DFT results

compound; space group; theory; result
C₈H₂Cu₂N₁₂O; C2/c; r²SCAN+rVV10; "Cu 3d orbital occupancy per atom 9.2; centroid of the occupied Cu 3d PDOS (E_VBM = 0) -2.62 eV; C 2p orbital occupancy per atom 1.8; centroid of the occupied C 2p PDOS (E_VBM = 0) -4.82 eV; O 2p orbital occupancy per atom 5.0; centroid of the occupied O 2p PDOS (E_VBM = 0) -4.95 eV"
Sc₃MnAl₃Ge₂; P6̄2m; DFT-r2SCAN; "Sc 3d orbital occupancy per atom 1.9; band center ε_3d − E_F of occupied Sc states -2.07 eV; Mn 3d orbital occupancy per atom 5.9; band center ε_3d − E_F of occupied Mn states -2.36 eV; Al 3p orbital occupancy per atom 2.4; band center ε_3p − E_F of occupied Al states -3.53 eV"
Zn3Ga2Cr12S24; I-4m2; DFT-r2SCAN; "Zn 3d orbital occupancy per atom 10; centroid of the occupied Zn 3d PDOS (E_VBM = 0) -6.97 eV; Ga 4s orbital occupancy per atom 1.0; centroid of the occupied Ga 4s PDOS (E_VBM = 0) -8.39 eV; Ga 4p orbital occupancy per atom 1.6; Cr 3d orbital occupancy per atom 4.7"
YbPd5Ga2; I4/mmm; DFT-r2SCAN; "Ga 4s orbital occupancy per atom 1.0; band center ε_4s − E_F of occupied Ga states -7.53 eV; Ga 4p orbital occupancy per atom 2.1; band center ε_4p − E_F of occupied Ga states -4.23 eV"
Cs2Ca2Be3F12; P213; DFT-r2SCAN; "Cs 5p orbital occupancy per atom 5.9; centroid of the occupied Cs 5p PDOS (E_VBM = 0) -4.09 eV; F 2p orbital occupancy per atom 5.7; centroid of the occupied F 2p PDOS (E_VBM = 0) -1.16 eV"
Mg₆Sb₂PN; Fm3̄m; DFT-r2SCAN; "Sb 5s orbital occupancy per atom 1.8; centroid of the occupied Sb 5s PDOS (E_VBM = 0) -8.74 eV; Sb 5p orbital occupancy per atom 4.9; centroid of the occupied Sb 5p PDOS (E_VBM = 0) -1.82 eV; P 3p orbital occupancy per atom 5.0; centroid of the occupied P 3p PDOS (E_VBM = 0) -2.86 eV"
BiSn₄Te₃; I4/mmm; r²SCAN+rVV10; "Bi 6s orbital occupancy per atom 1.7; band center ε_6s − E_F of occupied Bi states -10.84 eV; Bi 6p orbital occupancy per atom 3.3; band center ε_6p − E_F of occupied Bi states -2.69 eV; Sn 5s orbital occupancy per atom 1.8; band center ε_5s − E_F of occupied Sn states -6.47 eV"
YBiIrO6; P-31c; DFT-r2SCAN; "Ir 5d orbital occupancy per atom 6.1; centroid of the occupied Ir 5d PDOS (E_VBM = 0) -5.17 eV; O 2p orbital occupancy per atom 4.9; centroid of the occupied O 2p PDOS (E_VBM = 0) -3.24 eV"